Computed values

Calculations on gas-phase silyl group transfer between GaF3 and Si2Cl6 producing Ga(SiCl3)F2 and SiCl3F with r²SCAN-D4//ωB97X-D3(BJ) (remark: not checked against measurements) yield a reaction enthalpy at 298 K of -97.4 kJ/mol.
Calculations on one impact of a neutral 25 eV Ne atom on Si(100)-(2×1) surface with all dimers doubly occupied by F (one per dimer atom) (θi = 0°, b = 1.31 Å from Si at −2.5 Å and 0.63 Å from Si at −3.9 Å relative to the top, T_slab = 0 K, at max force on the projectile) with RPBE on r²SCAN geometries (remark: not checked against measurements; one trajectory, not a mean) yield a potential energy (relative to the slab at rest and the projectile far away) of 14.81 eV.
Calculations on the band of the C-C stretch of CH3 bonded to C (mixed with the O-C stretch of CH2 bonded to C and O; the higher in wavenumber of 2 such; one mode per cell) at the reacting site after the step O-H* + Si(OEt)4 → O-Si(OEt)3* + EtOH on amorphous InGaZnO4 with 6.9 OH per nm² (1.2 nm² cell) with PBEsol (remark: not checked against measurements; one small patch, and a learned potential made the glass; the product may have lower forms; rough, from few k-points) yield an infrared intensity (per cell, summed over both in-plane directions) of 310 km/mol.
With HSE06, we obtain for an Al–Al defect pair (Al(Si)–Al(Si)) in 4H-SiC (4H polytype, charge 0, spin 1, on the quasi-cubic site of Si and the quasi-cubic site of Si, about Cs symmetry, nucleus: C with 3 Si at 1.85 to 1.86 Å and 1 Al at 2.00 Å, 3.15 Å from the atom with the most spin, mean of 2 alike) (remark: the ground state is unsure; probably depends on the cell's size) a principal ¹³C hyperfine value (smallest in size) of 0.13 MHz, a principal ¹³C hyperfine value (middle in size) of 3.32 MHz, a principal ¹³C hyperfine value (largest in size) of 20.2 MHz and a core-polarization part of the isotropic ¹³C hyperfine coupling of -8.83 MHz.
With rev-vdW-DF2, we obtain for the surface reaction SiHCl3(ads) → SiHCl2(ads) + Cl(ads) on Co/Si-terminated CoSi(100) initially covered with PF3 at 4.3 per nm² (slab cell with a surface area of 1.17 nm²) (remark: this method missed its lab check on clean surfaces' barriers; the saddle has no imaginary mode on a rigid slab; an earlier saddle may be higher; it binds differently on the clean surface) an energy of the transition state less that on the clean surface, both relative to the gas of 1.77 eV.
With HISS + one-dimensional multiphonon theory with HSE06 coupling, we obtain for Zr on Si's site next to a vacancy of O in alpha-quartz SiO2 [P3221] (net spin 0 μB at charge 0 and 1 μB at charge -1) (remark: from an extrapolated curve; such values missed their lab check badly, and real capture can be far faster) a direct multiphonon capture cross-section at 300 K (electron capture at charge 0) of 4e-16 cm².
Calculations on C at a vacancy trap on the B sublattice of TaB2 [P6/mmm, No. 191] (carbon with 3 B in its first coordination shell) with RPBE on rescaled r²SCAN geometries (remark: not checked against measurements; the real crystal is probably full of vacancies, unlike this ideal one) yield a binding energy of interstitial C to the vacancy (positive if they attract, without zero-point energy) of 2.10 eV and a binding energy of interstitial C to the vacancy (positive if they attract, with zero-point energy from r2SCAN) of 2.15 eV.
Calculations on a Ga atom (bonded to 4 O at 1.82 to 1.88 Å) (the highest in coupling of 3 such) in amorphous InGaZnO_x (In/Ga/Zn molar ratio 1/4/1) (defect-free, melt-quenched sample 4) with r²SCAN with semicore states (remark: such values missed their lab check; a learned potential made the glass) yield a quadrupole coupling C_Q of ⁷¹Ga of 19.4 MHz.
With HSE06 on r²SCAN geometries, we obtain for an O atom (bonded to 3 Ga; 3.03 Å from the defect) at an O vacancy with one H 2.3 Å away (charge -1; as H on metal; the missing O was bonded to 1 In and 3 Ga; the metals nearest to the vacant site are Ga at 1.6 Å, Ga at 1.7 Å, Ga at 2.3 Å, In at 2.7 Å and Ga at 3.3 Å) in a-In-Ga-O (cation ratio In:Ga = 1:2) (remark: such values missed their lab check; a learned potential made the glass; metals trap two of the electrons, and in HSE06 such forms are almost never as stable as charge +1) a quadrupole coupling C_Q of ¹⁷O of 5.40 MHz.
With r²SCAN+rVV10, we obtain for Si_Se point defect in suspended monolayer 1T-ZrSe2 (remark: depends on the cell's size; a carrier spreads over the cell; a lower bound, as the guest's own compounds aren't counted; not checked against measurements) a formation energy when neutral (Zr-rich, with Si from diamond-structure Si) of 2.14 eV and a formation energy when neutral (Se-rich, with Si from diamond-structure Si) of 4.39 eV.
With HSE06 on r²SCAN+rVV10 geometries, we obtain for perovskite SrHfO3 with 6 Sn for Hf in 8 formula units (one quasi-random cell, stress-free, space group P-1) (remark: not checked against measurements) a calculated band gap of 4.33 eV.
With HSE06 on r²SCAN geometries, we obtain for the recoil ejection of H2O from the surface of initially bare amorphous HfO2, then modified (added HCl: 7.5 per nm²) (kick along the outward normal to the group H2O as a whole, which has no covalent bonds to the surface and whose O lies 0.14 Å below the highest atom, 1.19 nm² cell at 0 K) (remark: not checked against measurements; a learned potential made the glass) a frozen-atom removal energy (to take neutral H2O far away with every atom frozen) of 0.62 eV.